Simulation summary

Crystal  Case  Theory  Remark  Shortest sulfur–hafnium distance, from the molecule to the surface [angstrom]  Q_Bader(adsorbate) [e]
amorphous HfO2 with 6.7 OH per nm²  diethyl sulfide adsorbed, 1.19 nm² cell  r2SCAN+rVV10  one patch of a glass that a learned potential made  2.90  0.05